Relaxed structures from a DFT study of Rh on Ir's site at the 1/2⟨110⟩ 60° dislocation in Ir (Fm-3m)

They can include metastable forms and reference structures, such as a clean host or a free molecule. Learned potentials proposed many of the starting structures, and made any amorphous part.

The defect in the dipole's cell (Ir629Rh), relaxed in PBEsol with the first 429 atoms held:
630
Lattice="41.2196 0 -0.6772 1.2199 26.5685 0.7014 0 0 8.1259" pbc="T T T"
Ir 29.19 1.041 -0.292
Ir 24.336 1.26 -0.314
Ir 26.027 3.374 -0.24
Ir 27.737 5.492 -0.171
Ir 22.82 5.698 -0.175
Ir 24.94 7.872 -0.109
Ir 20.484 8.04 -0.073
Ir 26.536 10.019 -0.053
Ir 41.806 18.627 -0.056
Ir 16.011 7.983 0.024
Ir 21.998 10.23 -0.01
Ir 28.119 12.183 -0.007
Ir 23.564 12.403 0.025
Ir 29.71 14.351 0.036
Ir 17.475 10.246 0.074
Ir 19.005 12.484 0.07
Ir 25.146 14.57 0.064
Ir 15.953 14.682 0.139
Ir 20.551 14.695 0.09
Ir 31.289 16.51 0.081
Ir 26.728 16.74 0.107
Ir 22.118 16.889 0.12
Ir 37.31 18.581 0.092
Ir 32.864 18.65 0.14
Ir 12.946 10.178 0.213
Ir 14.444 12.432 0.158
Ir 11.351 14.57 0.23
Ir 28.342 18.902 0.157
Ir 23.715 19.074 0.159
Ir 35.217 20.875 0.216
Ir 30.177 21.048 0.21
Ir 25.382 21.24 0.206
Ir 11.497 7.925 0.259
Ir 9.859 12.287 0.304
Ir 40.238 20.882 0.269
Ir 36.831 23.016 0.337
Ir 31.897 23.159 0.285
Ir 27.056 23.379 0.269
Ir 28.732 25.497 0.338
Ir 23.893 25.694 0.313
Ir 8.376 9.992 0.387
Ir 6.76 14.384 0.36
Ir 3.665 16.476 0.445
Ir 33.594 25.281 0.363
Ir 41.779 23.073 0.463
Ir 7.292 1.122 0.678
Ir 8.803 3.365 0.669
Ir 10.305 5.602 0.677
Ir 12.145 1.304 0.775
Ir 17.028 1.386 0.948
Ir 13.699 3.519 0.879
Ir 21.9 1.357 1.022
Ir 18.641 3.585 1.041
Ir 26.766 1.15 1.052
Ir 28.447 3.265 1.122
Ir 23.597 3.489 1.104
Ir 15.245 5.711 1.092
Ir 25.317 5.599 1.183
Ir 20.22 5.746 1.175
Ir 27.206 7.746 1.238
Ir 18.258 8.008 1.315
Ir 22.705 7.995 1.259
Ir 24.265 10.141 1.319
Ir 3.972 20.985 1.343
Ir 19.733 10.259 1.379
Ir 25.842 12.299 1.363
Ir 21.284 12.469 1.398
Ir 27.432 14.466 1.405
Ir 22.851 14.649 1.43
Ir 39.549 18.618 1.397
Ir 5.482 23.209 1.39
Ir 6.988 25.452 1.382
Ir 13.752 7.978 1.495
Ir 15.216 10.219 1.49
Ir 16.726 12.467 1.462
Ir 13.652 14.636 1.533
Ir 18.251 14.704 1.465
Ir 29.015 16.632 1.451
Ir 24.428 16.827 1.468
Ir 15.171 16.891 1.512
Ir 19.802 16.921 1.481
Ir 35.088 18.574 1.476
Ir 30.62 18.785 1.506
Ir 12.038 19.034 1.535
Ir 26.037 19 1.513
Ir 16.707 19.131 1.51
Ir 21.382 19.122 1.511
Ir 8.789 21.141 1.481
Ir 13.537 21.285 1.504
Ir 18.272 21.353 1.531
Ir 10.291 23.387 1.456
Ir 15.081 23.522 1.514
Ir 11.82 25.629 1.454
Ir 12.154 12.372 1.579
Ir 9.054 14.484 1.645
Ir 10.546 16.768 1.584
Ir 7.398 18.868 1.626
Ir 32.638 20.94 1.566
Ir 37.769 20.859 1.583
Ir 27.77 21.151 1.564
Ir 23.007 21.306 1.554
Ir 29.471 23.274 1.63
Ir 24.653 23.467 1.613
Ir 19.867 23.557 1.579
Ir 16.652 25.742 1.564
Ir 21.483 25.749 1.647
Ir 9.222 7.81 1.74
Ir 10.664 10.097 1.656
Ir 7.565 12.187 1.735
Ir 5.95 16.577 1.71
Ir 39.316 23.04 1.737
Ir 34.341 23.053 1.656
Ir 31.159 25.386 1.703
Ir 26.309 25.604 1.682
Ir 2.84 18.652 1.851
Ir 9.719 1.218 2.072
Ir 11.224 3.461 2.081
Ir 14.583 1.353 2.225
Ir 19.468 1.397 2.347
Ir 16.165 3.555 2.34
Ir 12.782 5.647 2.277
Ir 29.19 1.041 2.416
Ir 24.336 1.26 2.395
Ir 21.138 3.581 2.435
Ir 1.477 20.935 2.418
Ir 26.027 3.374 2.469
Ir 27.737 5.492 2.538
Ir 17.706 5.741 2.507
Ir 22.82 5.698 2.534
Ir 24.94 7.872 2.6
Ir 20.484 8.04 2.636
Ir 16.011 7.983 2.732
Ir 26.536 10.019 2.656
Ir 21.998 10.23 2.698
Ir 28.119 12.183 2.702
Ir 23.564 12.403 2.733
Ir 29.71 14.351 2.745
Ir 41.806 18.627 2.653
Ir 3.046 23.114 2.665
Ir 17.475 10.246 2.783
Ir 19.005 12.484 2.778
Ir 25.146 14.57 2.772
Ir 15.953 14.682 2.848
Ir 20.551 14.695 2.799
Ir 31.289 16.51 2.79
Ir 26.728 16.74 2.816
Ir 17.486 16.921 2.847
Ir 22.118 16.889 2.828
Ir 37.31 18.581 2.8
Ir 32.864 18.65 2.849
Ir 6.395 21.055 2.807
Ir 11.166 21.22 2.848
Ir 7.888 23.301 2.78
Ir 12.688 23.464 2.837
Ir 9.407 25.544 2.772
Ir 12.946 10.178 2.922
Ir 14.444 12.432 2.867
Ir 11.351 14.57 2.938
Ir 12.857 16.839 2.896
Ir 28.342 18.902 2.866
Ir 9.711 18.96 2.923
Ir 14.371 19.093 2.871
Ir 19.045 19.142 2.863
Ir 23.715 19.074 2.867
Ir 35.217 20.875 2.925
Ir 30.177 21.048 2.919
Ir 25.382 21.24 2.915
Ir 15.905 21.333 2.87
Ir 20.639 21.343 2.898
Ir 17.475 23.554 2.904
Ir 14.233 25.7 2.857
Ir 11.497 7.925 2.968
Ir 9.859 12.287 3.013
Ir 8.244 16.68 2.993
Ir 40.238 20.882 2.977
Ir 36.831 23.016 3.045
Ir 31.897 23.159 2.993
Ir 27.056 23.379 2.977
Ir 22.258 23.529 2.953
Ir 28.732 25.497 3.046
Ir 23.893 25.694 3.022
Ir 19.07 25.762 2.969
Ir 8.376 9.992 3.096
Ir 6.76 14.384 3.069
Ir 5.106 18.754 3.079
Ir 33.594 25.281 3.072
Ir 3.665 16.476 3.154
Ir 41.779 23.073 3.171
Ir 7.292 1.122 3.386
Ir 8.803 3.365 3.377
Ir 10.305 5.602 3.386
Ir 12.145 1.304 3.484
Ir 13.699 3.519 3.587
Ir 17.028 1.386 3.657
Ir 21.9 1.357 3.731
Ir 18.641 3.585 3.749
Ir 26.766 1.15 3.761
Ir 28.447 3.265 3.831
Ir 23.597 3.489 3.813
Ir 15.245 5.711 3.801
Ir 25.317 5.599 3.892
Ir 20.22 5.746 3.883
Ir 27.206 7.746 3.947
Ir 18.258 8.008 4.023
Ir 22.705 7.995 3.968
Ir 24.265 10.141 4.028
Ir 19.733 10.259 4.088
Ir 25.842 12.299 4.071
Ir 21.284 12.469 4.106
Ir 27.432 14.466 4.114
Ir 22.851 14.649 4.139
Ir 39.549 18.618 4.106
Ir 3.972 20.985 4.051
Ir 5.482 23.209 4.098
Ir 6.988 25.452 4.091
Ir 13.752 7.978 4.203
Ir 15.216 10.219 4.199
Ir 16.726 12.467 4.17
Ir 13.652 14.636 4.241
Ir 18.251 14.704 4.174
Ir 29.015 16.632 4.16
Ir 24.428 16.827 4.177
Ir 15.171 16.891 4.221
Ir 19.802 16.921 4.19
Ir 35.088 18.574 4.184
Ir 30.62 18.785 4.215
Ir 12.038 19.034 4.244
Ir 26.037 19 4.222
Ir 16.707 19.132 4.218
Ir 21.382 19.122 4.219
Ir 8.789 21.141 4.19
Ir 13.537 21.285 4.213
Ir 18.272 21.353 4.239
Ir 10.291 23.387 4.164
Ir 15.081 23.522 4.222
Ir 11.82 25.629 4.163
Ir 12.154 12.372 4.288
Ir 10.546 16.768 4.292
Ir 7.398 18.868 4.335
Ir 32.638 20.94 4.275
Ir 37.769 20.859 4.292
Ir 27.77 21.151 4.273
Ir 23.007 21.306 4.263
Ir 29.471 23.274 4.339
Ir 24.653 23.467 4.322
Ir 19.867 23.557 4.287
Ir 16.652 25.742 4.273
Ir 9.222 7.81 4.449
Ir 10.664 10.097 4.365
Ir 7.565 12.187 4.444
Ir 9.054 14.484 4.353
Ir 5.95 16.577 4.419
Ir 39.316 23.04 4.446
Ir 34.341 23.053 4.365
Ir 31.159 25.386 4.411
Ir 26.309 25.604 4.39
Ir 21.483 25.749 4.355
Ir 2.84 18.652 4.56
Ir 9.719 1.218 4.78
Ir 11.224 3.461 4.79
Ir 14.583 1.353 4.933
Ir 16.165 3.555 5.048
Ir 12.782 5.647 4.985
Ir 29.19 1.041 5.125
Ir 24.336 1.26 5.103
Ir 19.468 1.397 5.056
Ir 21.138 3.581 5.144
Ir 1.477 20.935 5.127
Ir 26.027 3.374 5.178
Ir 27.737 5.492 5.246
Ir 17.706 5.741 5.216
Ir 22.82 5.698 5.243
Ir 24.94 7.872 5.308
Ir 20.484 8.04 5.344
Ir 16.011 7.983 5.441
Ir 26.536 10.019 5.365
Ir 21.998 10.23 5.407
Ir 28.119 12.183 5.411
Ir 23.564 12.403 5.442
Ir 41.806 18.627 5.361
Ir 3.046 23.114 5.374
Ir 17.475 10.246 5.492
Ir 19.005 12.484 5.487
Ir 29.71 14.351 5.454
Ir 25.146 14.57 5.481
Ir 20.551 14.695 5.508
Ir 31.289 16.51 5.499
Ir 26.728 16.74 5.525
Ir 22.118 16.889 5.537
Ir 37.31 18.581 5.509
Ir 6.395 21.055 5.516
Ir 7.888 23.301 5.489
Ir 12.688 23.464 5.546
Ir 9.407 25.544 5.481
Ir 12.946 10.178 5.63
Ir 14.444 12.432 5.576
Ir 11.351 14.57 5.647
Ir 15.953 14.682 5.556
Ir 12.857 16.839 5.605
Ir 17.486 16.921 5.556
Ir 32.864 18.65 5.557
Ir 28.342 18.902 5.574
Ir 9.711 18.96 5.631
Ir 14.371 19.093 5.58
Ir 19.045 19.142 5.572
Ir 23.715 19.074 5.576
Ir 35.217 20.875 5.634
Ir 30.177 21.048 5.628
Ir 11.166 21.22 5.557
Ir 25.382 21.24 5.623
Ir 15.905 21.333 5.579
Ir 20.639 21.343 5.607
Ir 17.475 23.554 5.613
Ir 14.233 25.7 5.565
Ir 11.497 7.925 5.676
Ir 9.859 12.287 5.722
Ir 8.244 16.68 5.702
Ir 40.238 20.882 5.686
Ir 31.897 23.159 5.702
Ir 27.056 23.379 5.686
Ir 22.258 23.529 5.662
Ir 23.893 25.694 5.73
Ir 19.07 25.762 5.678
Ir 8.376 9.992 5.804
Ir 6.76 14.384 5.778
Ir 5.106 18.754 5.788
Ir 36.831 23.016 5.754
Ir 33.594 25.281 5.78
Ir 28.732 25.497 5.755
Ir 3.665 16.476 5.862
Ir 41.779 23.073 5.88
Ir 7.292 1.122 6.095
Ir 8.803 3.365 6.086
Ir 10.305 5.602 6.094
Ir 12.145 1.304 6.192
Ir 13.699 3.519 6.296
Ir 17.028 1.386 6.366
Ir 21.9 1.357 6.439
Ir 26.766 1.15 6.47
Ir 28.447 3.265 6.539
Ir 23.597 3.489 6.521
Ir 18.641 3.585 6.458
Ir 15.245 5.711 6.509
Ir 25.317 5.599 6.6
Ir 20.22 5.746 6.592
Ir 27.206 7.746 6.655
Ir 18.258 8.008 6.732
Ir 22.705 7.995 6.677
Ir 24.265 10.141 6.737
Ir 19.733 10.259 6.796
Ir 25.842 12.299 6.78
Ir 21.284 12.469 6.815
Ir 27.432 14.466 6.823
Ir 22.851 14.649 6.848
Ir 39.549 18.618 6.814
Ir 3.972 20.985 6.76
Ir 5.482 23.209 6.807
Ir 6.988 25.452 6.799
Ir 13.752 7.978 6.912
Ir 15.216 10.219 6.908
Ir 16.726 12.467 6.879
Ir 18.251 14.704 6.882
Ir 29.015 16.632 6.869
Ir 24.428 16.827 6.886
Ir 15.171 16.891 6.929
Ir 19.802 16.921 6.899
Ir 35.088 18.574 6.893
Ir 30.62 18.785 6.923
Ir 26.037 19 6.931
Ir 16.707 19.132 6.927
Ir 21.382 19.122 6.928
Ir 8.789 21.141 6.899
Ir 13.537 21.285 6.922
Ir 18.272 21.353 6.948
Ir 10.291 23.387 6.873
Ir 15.081 23.522 6.931
Ir 11.82 25.629 6.871
Ir 12.154 12.372 6.997
Ir 13.652 14.636 6.95
Ir 10.546 16.768 7.001
Ir 7.398 18.868 7.043
Ir 12.038 19.034 6.952
Ir 32.638 20.94 6.983
Ir 37.769 20.859 7.001
Ir 27.77 21.151 6.981
Ir 23.007 21.306 6.971
Ir 29.471 23.274 7.048
Ir 24.653 23.467 7.03
Ir 19.867 23.557 6.996
Ir 16.652 25.742 6.982
Ir 10.664 10.097 7.074
Ir 9.054 14.484 7.062
Ir 5.95 16.577 7.128
Ir 34.341 23.053 7.074
Ir 31.159 25.386 7.12
Ir 26.309 25.604 7.099
Ir 21.483 25.749 7.064
Ir 9.222 7.81 7.158
Ir 7.565 12.187 7.153
Ir 39.316 23.04 7.155
Ir 2.84 18.652 7.269
Ir 9.719 1.218 7.489
Ir 11.224 3.461 7.498
Ir 14.583 1.353 7.642
Ir 12.782 5.647 7.694
Ir 19.468 1.397 7.765
Ir 16.165 3.555 7.757
Ir 1.477 20.935 7.836
Ir 21.138 3.581 7.852
Ir 17.706 5.741 7.925
Ir 3.046 23.114 8.083
Ir 6.395 21.055 8.225
Ir 7.888 23.301 8.198
Ir 9.407 25.544 8.19
Ir 12.857 16.839 8.313
Ir 17.486 16.921 8.265
Ir 9.711 18.96 8.34
Ir 14.371 19.093 8.289
Ir 19.045 19.142 8.28
Ir 11.166 21.22 8.266
Ir 15.905 21.333 8.287
Ir 20.639 21.343 8.316
Ir 12.688 23.464 8.254
Ir 17.475 23.554 8.321
Ir 14.233 25.7 8.274
Ir 8.244 16.68 8.411
Ir 22.258 23.529 8.371
Ir 19.07 25.762 8.387
Ir 5.106 18.754 8.497
Ir 34.021 0.875 -0.261
Ir 38.848 0.855 -0.192
Ir 35.645 3.059 -0.193
Ir 30.854 3.17 -0.223
Ir 32.51 5.323 -0.163
Ir 40.429 3.069 -0.131
Ir 37.245 5.252 -0.142
Ir 34.149 7.5 -0.118
Rh 38.822 7.468 -0.115
Ir 29.502 7.64 -0.119
Ir 35.739 9.69 -0.085
Ir 40.368 9.704 -0.11
Ir 31.114 9.809 -0.072
Ir 37.293 11.901 -0.064
Ir 38.824 14.132 -0.053
Ir 40.341 16.377 -0.074
Ir 32.693 11.983 -0.032
Ir 34.266 14.157 0.003
Ir 35.823 16.353 0.028
Ir 5.27 12.091 0.448
Ir 38.463 25.214 0.426
Ir 2.273 7.549 0.544
Ir 6.921 7.704 0.469
Ir 3.773 9.811 0.503
Ir 2.171 14.209 0.517
Ir 2.462 0.95 0.603
Ir 3.997 3.191 0.607
Ir 0.757 5.305 0.563
Ir 5.505 5.436 0.586
Ir 0.67 11.95 0.553
Ir 36.431 0.846 1.119
Ir 31.609 0.943 1.074
Ir 33.252 3.097 1.143
Ir 38.035 3.049 1.187
Ir 34.881 5.274 1.2
Ir 39.614 5.263 1.228
Ir 30.131 5.398 1.186
Ir 36.484 7.469 1.238
Ir 41.159 7.497 1.234
Ir 31.818 7.558 1.235
Ir 33.421 9.737 1.276
Ir 38.051 9.684 1.26
Ir 28.818 9.905 1.29
Ir 34.992 11.924 1.309
Ir 39.591 11.914 1.266
Ir 30.401 12.073 1.334
Ir 36.546 14.123 1.334
Ir 41.104 14.16 1.255
Ir 38.083 16.354 1.338
Ir 2.131 25.278 1.272
Ir 31.987 14.239 1.375
Ir 33.557 16.403 1.414
Ir 36.027 25.219 1.743
Ir 6.079 9.894 1.807
Ir 4.465 14.287 1.794
Ir 40.907 25.241 1.844
Ir 0.049 0.887 1.905
Ir 1.602 3.12 1.933
Ir 3.131 5.362 1.928
Ir 4.603 7.619 1.871
Ir 1.461 9.747 1.895
Ir 2.972 12.011 1.86
Ir 1.386 16.41 1.887
Ir 4.875 1.032 1.997
Ir 6.399 3.275 1.99
Ir 7.892 5.521 1.959
Ir 34.02 0.874 2.447
Ir 38.848 0.855 2.517
Ir 35.643 3.057 2.516
Ir 30.854 3.17 2.485
Ir 32.51 5.322 2.546
Ir 40.428 3.071 2.575
Ir 37.25 5.258 2.563
Ir 34.15 7.5 2.589
Ir 38.822 7.469 2.598
Ir 29.502 7.641 2.589
Ir 35.735 9.693 2.624
Ir 40.365 9.699 2.595
Ir 31.114 9.81 2.636
Ir 37.293 11.9 2.644
Ir 40.341 16.377 2.635
Ir 32.693 11.983 2.676
Ir 38.824 14.132 2.656
Ir 34.266 14.157 2.712
Ir 35.823 16.353 2.737
Ir 4.558 25.356 2.693
Ir 38.462 25.214 3.134
Ir 6.922 7.704 3.177
Ir 3.773 9.811 3.212
Ir 5.27 12.09 3.157
Ir 2.172 14.211 3.225
Ir 2.462 0.95 3.312
Ir 3.996 3.191 3.316
Ir 0.76 5.302 3.272
Ir 5.506 5.436 3.295
Ir 2.271 7.549 3.251
Ir 0.671 11.952 3.262
Ir 36.432 0.847 3.828
Ir 31.608 0.943 3.783
Ir 38.034 3.049 3.895
Ir 33.252 3.098 3.852
Ir 34.881 5.274 3.908
Ir 39.614 5.264 3.936
Ir 30.131 5.398 3.894
Ir 36.484 7.469 3.947
Ir 41.159 7.497 3.943
Ir 31.822 7.558 3.943
Ir 33.421 9.737 3.985
Ir 38.051 9.682 3.969
Ir 28.819 9.905 3.998
Ir 34.992 11.925 4.017
Ir 39.591 11.913 3.974
Ir 30.401 12.073 4.043
Ir 36.546 14.12 4.043
Ir 41.104 14.159 3.963
Ir 38.083 16.353 4.047
Ir 2.131 25.278 3.98
Ir 31.986 14.239 4.084
Ir 33.557 16.403 4.122
Ir 6.079 9.893 4.516
Ir 4.466 14.287 4.503
Ir 36.027 25.219 4.452
Ir 0.047 0.89 4.612
Ir 1.602 3.119 4.642
Ir 3.131 5.362 4.637
Ir 4.6 7.619 4.58
Ir 1.461 9.747 4.604
Ir 2.972 12.011 4.569
Ir 1.386 16.41 4.596
Ir 40.908 25.241 4.553
Ir 4.875 1.032 4.705
Ir 6.399 3.274 4.699
Ir 7.892 5.521 4.667
Ir 34.02 0.874 5.155
Ir 38.848 0.855 5.226
Ir 35.643 3.057 5.224
Ir 30.854 3.17 5.194
Ir 40.428 3.071 5.288
Ir 32.51 5.323 5.254
Ir 37.249 5.257 5.279
Ir 34.15 7.5 5.301
Ir 38.822 7.467 5.298
Ir 29.502 7.64 5.298
Ir 35.736 9.693 5.332
Ir 40.365 9.699 5.31
Ir 31.114 9.809 5.345
Ir 40.341 16.377 5.343
Ir 37.293 11.9 5.355
Ir 32.693 11.983 5.385
Ir 38.824 14.132 5.364
Ir 34.266 14.157 5.42
Ir 35.823 16.353 5.446
Ir 4.558 25.356 5.402
Ir 38.463 25.214 5.843
Ir 6.922 7.704 5.886
Ir 3.773 9.811 5.921
Ir 5.27 12.09 5.865
Ir 2.172 14.211 5.934
Ir 2.462 0.95 6.021
Ir 3.996 3.191 6.024
Ir 0.761 5.303 5.981
Ir 5.506 5.436 6.003
Ir 2.272 7.549 5.963
Ir 0.671 11.951 5.97
Ir 36.431 0.846 6.537
Ir 31.609 0.943 6.492
Ir 38.035 3.049 6.604
Ir 33.251 3.097 6.561
Ir 34.88 5.274 6.617
Ir 39.614 5.263 6.645
Ir 30.131 5.398 6.603
Ir 36.484 7.469 6.656
Ir 41.159 7.497 6.652
Ir 31.819 7.558 6.652
Ir 33.421 9.737 6.694
Ir 38.051 9.682 6.678
Ir 28.818 9.905 6.707
Ir 34.992 11.924 6.726
Ir 39.591 11.914 6.683
Ir 41.104 14.16 6.672
Ir 2.131 25.278 6.689
Ir 30.401 12.073 6.751
Ir 36.546 14.123 6.751
Ir 31.987 14.239 6.792
Ir 33.557 16.403 6.831
Ir 38.083 16.354 6.756
Ir 6.079 9.894 7.224
Ir 4.466 14.287 7.212
Ir 36.027 25.219 7.161
Ir 0.049 0.887 7.321
Ir 3.131 5.362 7.346
Ir 4.603 7.619 7.288
Ir 1.461 9.747 7.312
Ir 2.972 12.011 7.277
Ir 1.386 16.41 7.304
Ir 40.908 25.241 7.261
Ir 4.875 1.032 7.414
Ir 1.602 3.12 7.351
Ir 6.399 3.274 7.407
Ir 7.892 5.521 7.376
Ir 4.559 25.356 8.11
